Simulation summary

AgF12Nb2 [P-1] by r2SCAN+D3(BJ) → cell length a 5.035 Å, lattice parameter b 5.464 Å, cell parameter along the c axis 8.890 Å, density ρ 4.035 g/cm³, average nearest-neighbor distance ⟨dNN⟩ 1.918 Å, mean interlayer distance 8.616 Å
ordered In0.4Ga0.6Sb [F222], Hg_Ga center (site 2 of 2), 1 in 9 by TM (remark: doubtful: it includes the strain energy of another functional's geometry) → substitutional energy 0.84 eV
Cl5Fr4IK2 [P-3m1] by DFT-PBEsol → elastic stiffness constant C44 10.83 GPa, ΔH_mix relative to Fr2KI3 (P-3m1) and Fr2KCl3 (P-3m1) 3.454 meV atom⁻¹, Poisson's ratio (Hill) 0.304, longitudinal wave velocity of the polycrystalline aggregate 2.310 km/s, transverse acoustic velocity vT in polycrystalline form 1.226 km/s, elastic-constant Debye temperature TD 118.2 K
scheelite-type HoO4V(001) slab, 11.1 Å film by DFT-PBEsol → ionization potential (IP) 6.42 eV
La5SbSi2 [Fmmm], V_Sb[0] center, 32-atom cell by r2SCAN+SOC (remark: doubtful: the cells may differ in a second way, such as a distortion that only some of them made, so their differences needn't come from the stated change) → near-Fermi-level density of states (DOS, window half-width ≈ 0.4 eV) 1.131 states/eV per atom
BrMo3S3 [R-3], V_S[0] center, 28-atom cell by DFT (r2SCAN) → near-Fermi-level density of states (DOS, window half-width ≈ 0.4 eV) 0.505 states/eV per atom
corundum-type Ti2O3 [R-3c], Cd substituting for Ti, 1 in 16 by GFN1-xTB (tight binding) → near-Fermi-level density of states (DOS, window half-width ≈ 0.4 eV) 1.456 states/eV per atom
Se2TeZn3(10-10) slab [P63mc], 7.1 Å film by DFT-PBEsol → EA 3.79 eV